Calculated properties

Cd2ZnSSe2 in Cmc21, (110) surface, 12.4 Å film by DFT (PBEsol) => conduction band minimum below the vacuum level 4.6 eV
Ge4SSe3, sheet by r2SCAN meta-GGA => conduction band minimum below the vacuum level 3.2 eV
SrSnF6 in Fm-3m, (001) surface, 17.5 Å film by SCAN+rVV10 => conduction band minimum below the vacuum level 3.6 eV
In2AlAs2Sb in I-4m2, #119, (100) surface plane, 10.8 Å thick film by PBEsol+D3(BJ) => conduction band minimum below the vacuum level 4.2 eV
TiSnPt2Se8, freestanding sheet by r2SCAN meta-GGA => conduction band minimum below the vacuum level 4.9 eV
LiH2N in C2/c, #15, freestanding sheet, 2 layers thick by HSE06+D3 => conduction band minimum below the vacuum level 1.1 eV
Pb2HgO2Cl2 in C2/m, #12, (010) surface plane, 7.8 Å thick film by r2SCAN meta-GGA => conduction band minimum below the vacuum level 3.0 eV
BaSnS3 in Pnma, #62, (010) surface plane, 5.9 Å thick film by DFT-LDA => conduction band minimum below the vacuum level 3.7 eV